DFT results

compound, space group, functional, formation energy [eV atom⁻¹]
zirconium(IV) selenide, Fd-3m, r2SCAN, -1.57